Computed values

PtGeAs (space group Pbca, #61), (001)-oriented surface / r²SCAN+rVV10 / surface energy 1.20 J/m2
LaAlN2 (space group P3121, #152), (02-21)-oriented surface / r²SCAN+rVV10 (remark: may be polar) / surface energy 2.07 J/m2
MgMoO3 (space group P-1), (111) surface / r²SCAN / surface energy 1.13 J/m2
ZrBi (space group Cmcm, #63), (010)-oriented surface / r²SCAN / surface energy 0.68 J/m2
LaRu3B2 (space group P6/mmm, #191), (10-10)-oriented surface / GGA-PBE / surface energy 1.99 J/m2
PtIn2 (space group I4/mcm, #140), (110)-oriented surface / GGA-PBE / surface energy 0.62 J/m2
tetragonal BaNi2As2 (space group I4/mmm), (102) surface, no spin / r²SCAN / surface energy 0.69 J/m2
KTh4Si5 (space group Cmcm, #63), (010)-oriented surface / GGA-PBE / surface energy 0.08 J/m2
Li2Ta3WO12 (space group Cmm2), (010) surface / r²SCAN / surface energy 0.64 J/m2
InCl (space group P4/nmm), (211) surface / r²SCAN+rVV10 / surface energy 0.25 J/m2
Sr2PdAu (space group P21/m), (001) surface / r²SCAN / surface energy 0.45 J/m2
Li3OCl (space group Pm-3m, #221), (100)-oriented surface / r²SCAN+rVV10 / surface energy 0.62 J/m2
BiSBr (space group Pnma, #62), (100)-oriented surface / r²SCAN+rVV10 / surface energy 0.17 J/m2
HfBe (space group Pm-3m, #221), (100)-oriented surface / r²SCAN+rVV10 / surface energy 2.87 J/m2
orthorhombic perovskite NaPaO3, (010)-oriented surface, a different cut / r²SCAN+rVV10 (remark: may be polar) / surface energy 1.69 J/m2
SrRuIr2B2 (space group Cmmm, #65), (010)-oriented surface / r²SCAN / surface energy 2.16 J/m2